Computed values

HSE06 hybrid DFT predicts that CdI2-type MgI2 ((0001)-plane biaxial strain: +1%) has a calculated band gap of 4.38 eV.
DFT (PBE) gives GeSi14C (#156) (ε_[11-20] = +1.6%, uniaxial) a calculated band gap of 0.00 eV.
DFT (PBEsol) gives NiCd2MgO4 (#156) a calculated band gap of 0.00 eV.
RPBE predicts that LiInH2F2 (#160) (at a pressure of 8 GPa) has a calculated band gap of 2.33 eV.